Calculated properties

| formula | space group | functional | result |
|---|---|---|---|
| Ti2RhPd9 | #123 | r²SCAN | nearest-neighbour bond length d(Ti–Pd) 2.68 Å; shortest Pd–Pd bond length 2.73 Å; nearest-neighbour bond length d(Rh–Pd) 2.76 Å |
| RbTl2VBr6 | #148 | r2SCAN+U+rVV10 | nearest-neighbour bond length d(V–Br) 2.55 Å; nearest-neighbour bond length d(Rb–Br) 3.30 Å; nearest-neighbour bond length d(Tl–Br) 3.30 Å |
| Hf3Fe2Ga4 | #12 | r²SCAN | nearest-neighbour bond length d(Fe–Ga) 2.43 Å; nearest-neighbour bond length d(Hf–Fe) 2.81 Å; nearest-neighbour bond length d(Hf–Ga) 2.83 Å |
| Ra4CoRe2O12 | #166 | r2SCAN+U | nearest-neighbour bond length d(Re–O) 1.83 Å; nearest-neighbour bond length d(Co–O) 2.18 Å; nearest-neighbour bond length d(Ra–O) 2.87 Å |
| Ti2Pd5 | #15 | r²SCAN | nearest-neighbour bond length d(Ti–Pd) 2.61 Å |
| ZnHfTeO6 | #163 | r²SCAN | nearest-neighbour bond length d(Te–O) 1.93 Å; nearest-neighbour bond length d(Hf–O) 2.09 Å; nearest-neighbour bond length d(Zn–O) 2.19 Å |
| Na3Bi2SbTe6 | #12 | r2SCAN+rVV10 | nearest-neighbour bond length d(Sb–Te) 3.08 Å; nearest-neighbour bond length d(Bi–Te) 3.14 Å; nearest-neighbour bond length d(Na–Te) 3.21 Å |
| Zr6VIr5 | #65 | r²SCAN | nearest-neighbour bond length d(Zr–Ir) 2.83 Å; nearest-neighbour bond length d(Zr–V) 2.84 Å |
| ScWC2 | #194 | r²SCAN | nearest-neighbour bond length d(W–C) 2.18 Å; nearest-neighbour bond length d(Sc–C) 2.28 Å |
| Pb2MgTeO8 | #65 | r²SCAN | nearest-neighbour bond length d(Te–O) 1.92 Å; nearest-neighbour bond length d(Mg–O) 2.01 Å; nearest-neighbour bond length d(Pb–O) 2.11 Å |
| CaLaNi2Pt6B2 | Cmmm | r²SCAN | nearest-neighbour bond length d(Pt–B) 2.20 Å; nearest-neighbour bond length d(Ni–Pt) 2.57 Å; nearest-neighbour bond length d(Ca–Ni) 3.10 Å; nearest-neighbour bond length d(La–B) 3.12 Å |
| La2Rh4GeAs3 | #115 | r²SCAN | nearest-neighbour bond length d(Rh–As) 2.46 Å; nearest-neighbour bond length d(Rh–Ge) 2.46 Å; nearest-neighbour bond length d(La–Ge) 3.26 Å |
| Ti3GeCN | #164 | r²SCAN | nearest-neighbour bond length d(Ti–C) 2.08 Å; nearest-neighbour bond length d(Ti–N) 2.10 Å; nearest-neighbour bond length d(Ti–Ge) 2.71 Å |
| Sr2NiP2 | #12 | r²SCAN | nearest-neighbour bond length d(Ni–P) 2.23 Å; nearest-neighbour bond length d(Sr–P) 3.07 Å |
| Rb3Sr(PO4)2 | C2/m | r²SCAN | nearest-neighbour bond length d(P–O) 1.54 Å; nearest-neighbour bond length d(Sr–O) 2.46 Å; nearest-neighbour bond length d(Rb–O) 2.76 Å |
| C15H11FO | #2 | r2SCAN+rVV10 | nearest-neighbour bond length d(C–H) 1.08 Å; nearest-neighbour bond length d(C–O) 1.23 Å; shortest C–C bond length 1.35 Å; nearest-neighbour bond length d(C–F) 1.35 Å |